Q: What does optB88-vdW//r2SCAN+rVV10 give for methoxytrimethylsilane adsorbed on bare (110) face of tungsten (1.13 nm² surface unit cell) (remark: not checked against measurements)?
A: The molecular adsorption energy (negative if bound) is -0.88 eV.

Task: estimate the ωB97M-V//r2SCAN+rVV10 result for tetrakis(dimethylamido)hafnium adsorbed on a full inhibitor layer of CF3COOH (bound by CF3COOH + NH2* → C2O2F3* + NH3; 3.4 per nm²) on amorphous Si3N4 with 4.3 NH2 and 4.3 NH per nm² (1.16 nm² cell) (remark: not checked against measurements; one patch of a glass that a learned potential made; the slab has a lower form).
Answer: molecular adsorption energy (negative if bound) -0.90 eV

Q: What does r2SCAN+rVV10 give for bis(ethylcyclopentadienyl)ruthenium adsorbed on a full inhibitor layer of ethanol (bound by EtOH + OH* → C2H5O* + H2O; 4.5 per nm²) on hydroxylated ZrO$_2$($\bar{1}$11) in the monoclinic phase, with 4.5 bridging OH/nm² (1.33 nm² surface unit cell) (remark: not checked against measurements)?
A: The molecular adsorption energy (negative if bound) is -0.74 eV.

Q: What does rev-vdW-DF2//r2SCAN+rVV10 give for 3-hexyne adsorbed on amorphous SiO2 with 4.1 OH per nm² (1.45 nm² cell) (remark: not checked against measurements; one patch of a glass that a learned potential made; the slab has a lower form)?
A: The molecular adsorption energy (negative if bound) is -0.83 eV.

Task: estimate the optB88-vdW//r2SCAN+rVV10 result for MoO2Cl2 adsorbed on TiN(111), with a full layer of NH in the places of the next N (0.93 nm² cell) (remark: not checked against measurements; crowded by its periodic images; the adsorbed molecule is an ion).
Answer: molecular adsorption energy (negative if bound) -1.08 eV

Q: What does optB88-vdW//r2SCAN+rVV10 give for dicarbonyl(methylcyclopentadienyl)(nitrosyl)molybdenum adsorbed on a full inhibitor layer of aniline (bound by aniline + OH* → C6H6N* + H2O; 4.5 per nm²) on amorphous Al$_2$O$_3$ surface with an OH density of 7.2 nm⁻² (1.11 nm² surface unit cell) (remark: not checked against measurements; one patch of a glass that a learned potential made; the slab has a lower form)?
A: The molecular adsorption energy (negative if bound) is -0.76 eV.

Task: estimate the optB88-vdW//r2SCAN+rVV10 result for tetrakis(dimethylamido)hafnium adsorbed on a full inhibitor layer of butylphosphonic acid (bound by BuPO3H2 → PC4H10O3* + ½ H2; 5.4 per nm²) on bare Cu(111) (1.48 nm² cell) (remark: not checked against measurements).
Answer: molecular adsorption energy (negative if bound) -0.75 eV

Task: estimate the rev-vdW-DF2//r2SCAN+rVV10 result for MoCl5 adsorbed on a full inhibitor layer of tris(dimethylamino)(methyl)silane (bound by SiMe(NMe2)3 → SiC5H15N2* + C2H6N*; 1.3 per nm²) on bare (110) face of molybdenum (1.54 nm² surface unit cell) (remark: not checked against measurements; the adsorbed precursor is ionized, so this holds only at about one per cell).
Answer: molecular adsorption energy (negative if bound) -1.85 eV

Task: estimate the optB88-vdW//r2SCAN+rVV10 result for tetrakis(dimethylamido)hafnium adsorbed on a full inhibitor layer of thiophene (bound by thiophene → C4H4S*; 2.5 per nm²), less one molecule per cell, on bare Ru(0001) (1.57 nm² cell) (remark: not checked against measurements).
Answer: molecular adsorption energy (negative if bound) -1.35 eV

Q: What does optB88-vdW//r2SCAN+rVV10 give for tetraisopropoxohafnium adsorbed on amorphous Ta2O5 with 4.7 OH per nm² (1.27 nm² cell) (remark: not checked against measurements; one patch of a glass that a learned potential made; the adsorbed molecule has a nearly broken bond; the slab has a lower form)?
A: The molecular adsorption energy (negative if bound) is -2.99 eV.

Task: estimate the rev-vdW-DF2//r2SCAN+rVV10 result for dicarbonyl(cyclopentadienyl)(ethyl)ruthenium adsorbed on a-WO$_3$ surface (4.1 OH nm⁻²) representing the native oxide of tungsten (1.46 nm² surface unit cell) (remark: not checked against measurements; one patch of a glass that a learned potential made).
Answer: molecular adsorption energy (negative if bound) -0.66 eV

Q: What does ωB97M-V//r2SCAN+rVV10 give for tricarbonyl(trimethylenemethane)ruthenium adsorbed on a full inhibitor layer of 3-hexyne (bound by hexyne + H* → C6H11*; 2.5 per nm²) on amorphous HfO$_2$ surface with an OH density of 6.7 nm⁻² (1.19 nm² surface unit cell) (remark: not checked against measurements; one patch of a glass that a learned potential made)?
A: The molecular adsorption energy (negative if bound) is -0.63 eV.

Task: estimate the HSE06-D3(BJ)//r2SCAN+rVV10 result for H2 adsorbed on a full inhibitor layer of ethanol (bound by EtOH + OH* → C2H5O* + H2O; 5.6 per nm²) on Cu$_2$O(100) with a bridging OH density of 5.6 nm⁻², as a model of the native oxide on Cu (1.43 nm² surface unit cell) (remark: r2SCAN+rVV10 missed its lab check on layers' densities and losses).
Answer: molecular adsorption energy (negative if bound) -0.06 eV

Task: estimate the r2SCAN+rVV10 result for AsH3 adsorbed on bare Si(100), with buckled dimers (p(2×2)) (1.18 nm² cell).
Answer: molecular adsorption energy (negative if bound) -1.00 eV

Q: What does optB88-vdW//r2SCAN+rVV10 give for tricarbonyl(trimethylenemethane)ruthenium adsorbed on a full inhibitor layer of (dimethylamino)trimethylsilane (bound by SiMe3(NMe2) → SiC5H14N* + ½ H2; 0.9 per nm²) on NiSi(010) (bare, space group Pnma, shortest axis b) (1.13 nm² surface unit cell) (remark: not checked against measurements; the slab has a lower form)?
A: The molecular adsorption energy (negative if bound) is -0.86 eV.

Task: estimate the ωB97M-V//r2SCAN+rVV10 result for dimethylbis(methylcyclopentadienyl)hafnium adsorbed on AlN(0001) with 75% of the surface Al atoms bearing NH$_2$ and 25% bearing NH$_3$ (1.00 nm² surface unit cell) (remark: not checked against measurements; the polar slab has an unscreened field).
Answer: molecular adsorption energy (negative if bound) -0.83 eV